Simulation summary

RuFe2Pd in P4/mmm, +1.5% biaxial strain in the (100) plane, other dimensions held
functional: DFT-PBEsol
remark: not the ground state
density of states within about 0.2 eV of the Fermi energy: 1.575 states/eV per atom
degree of spin polarisation around EF: -27.98 %
maximum atom-resolved spin moment: 2.901 Bohr magnetons
ΔE vs. the undeformed cell: 6.163 meV atom⁻¹
mean biaxial stress (tension positive): 5.199 GPa

Mg6S3Se2Te in P4/mmm
functional: SevenNet-l3i5 (machine-learned potential)
remark: without LO-TO splitting
highest-frequency Γ mode without LO–TO splitting: 292 cm⁻¹

ZnAl2 in P-3m1, -3% biaxial strain in the (0001) plane
functional: DFT (r2SCAN)
computed band gap: 0.0 eV

PtNi6 in C2/m, FM
functional: DFT (r2SCAN)
remark: doubtful: it includes the strain energy of another functional's geometry
E_f: 0.0 eV per atom

RbCl in Pm-3m, +3.6% uniaxial strain along [110]
functional: GW (G₀W₀@LDA)
computed minimum direct band gap: 7.770 eV
lab value: unstrained RbCl (rocksalt, Fm-3m): band gap 8.2 eV (80 K, direct, Γ15(3/2)-Γ1 interband threshold, optical absorption)

SnSSe in P3m1, biaxial ε∥ = +2.4%, (0001) plane
functional: r2SCAN+D3(BJ)
ΔE vs. the undeformed cell: 11.92 meV atom⁻¹
mean biaxial stress (tension positive): 3.152 GPa

half-Heusler MgCuBi, biaxial ε∥ = +1.5%, (110) plane
functional: PET-OMAD-S (machine-learned potential)
ΔE vs. the undeformed cell: 3.056 meV atom⁻¹
mean biaxial stress (tension positive): 1.504 GPa

As2OTe2 in P4/nmm
functional: MACE-MPA-0 (machine-learned potential)
E_f: -0.2 eV per atom